{"formula": "Hg4STe3", "sg": "Cm", "xc": "r2SCAN", "average volume per atom [Å³/atom]": 33.1}
{"formula": "Zn3Ga5", "sg": "R-3m", "case": "neutral Ga vacancy (next to 6 Ga), 32-atom cell", "xc": "HISS", "density of states within about 0.4 eV of the Fermi energy [states/eV per atom]": 0.290}
{"formula": "Ni3Ge", "sg": "Pmmn", "xc": "PBEsol", "heat of formation [eV/atom]": -0.30, "measured": "Ni3Ge (Pm-3m): formation enthalpy -117 kJ/mol"}
{"formula": "Nb3Mo", "sg": "Fm-3m", "xc": "HSE06", "density of states within about 0.4 eV of the Fermi energy [states/eV per atom]": 0.952}